According to PET-OMAD-S (machine-learned potential), the Zr-Ti-Cu compound ZrTiCu2 (Amm2, orthorhombic) (-1.6% biaxial strain parallel to (100)) has a volume per atom of 15 Å3/atom.
At the TPSS level, AgGaSSe (P3m1, trigonal) shows a density of electronic states g(E) within roughly 0.2 eV on either side of the Fermi level of 0.392 states/eV per atom.
According to PBE, Sr6N2BiAs (Fm-3m) (on the lattice of Sr6N2BiSb) has a Hill shear modulus of 35.69 GPa, a Young's modulus (Voigt–Reuss–Hill average) of 82.85 GPa, an elastic constant C11 of 90.84 GPa, an elastic constant C12 of 15.65 GPa and an elastic constant C44 of 34.47 GPa.
According to PET-OMAD-S (machine-learned potential), In3Al2As2Sb3 (R3m, rhombohedral) has a ΔH_f of -0.1 eV atom⁻¹.